TM run on Ag2BiCa4S8Sb (C2/m, monoclinic) (remark: doubtful: it includes the strain energy of another functional's geometry) finished: formation energy referenced to the P2/m phases of Ca2AgBiS4 and Ca2AgSbS4 = 0.714 meV/atom
r²SCAN run on IrNiV6 (Pm-3, cubic), Fe at the Ir position, 1 in 4 finished: electronic density of states near the Fermi level (within about 0.4 eV) = 0.942 states/eV per atom
GGA-PBEsol run on At3CsK2 (P-3m1, trigonal), (10-10) surface, 4.5 Å film finished: electron affinity (EA) = 2.40 eV
r2SCAN+rVV10 run on MgNZr2 (R3m, rhombohedral), (11-20) surface, 8.2 Å film finished: electronic density of states near the Fermi level (within about 0.2 eV) = 0.747 states/eV per atom
HSE06 run on S3Sb4Sc4Se (I4mm, tetragonal) (remark: doubtful: it includes the strain energy of another functional's geometry) finished: formation energy referenced to the P4/nmm phases of ScSbS and ScSbSe = 5.660 meV/atom
r²SCAN run on BaIrPtO6 (P312) finished: a-axis lattice constant = 5.269 Å, length of lattice vector c = 5.740 Å
HISS+SOC run on Hg5S3Se2 (C2, monoclinic), (100) surface, 14.2 Å film finished: calculated direct band gap = 1.686 eV
r²SCAN run on SrAg2AuGa4 (I4/mmm) (remark: doubtful: it includes the strain energy of another functional's geometry) finished: formation energy referenced to the P4/mmm phases of SrAg3Ga4 and SrAu3Ga4 = -2.224 meV/atom
r²SCAN run on As2Ni4SbSr (P4/mmm, tetragonal), neutral interstitial H, 32-atom cell finished: largest displacement magnitude among host-lattice atoms = 0.484 Å
rMS-RPBEl run on Cu3Fe2Ni3Pt2 (Pm, monoclinic) (remark: doubtful: it includes the strain energy of another functional's geometry) finished: formation energy = 0.01 eV atom⁻¹
LDA run on chalcopyrite AgInS2 (I-42d, tetragonal), Zr at the In position, 25% Zr (remark: doubtful: the moment doesn't fit the electron count, so bands are partly filled on this k-mesh) finished: total magnetization of the cell = 0.512 Bohr magnetons, largest atomic spin magnetic moment = 0.324 Bohr magnetons
HSE06 run on AgBiSr (F-43m, cubic), (110) surface, 7.5 Å film finished: ionisation energy = 4.05 eV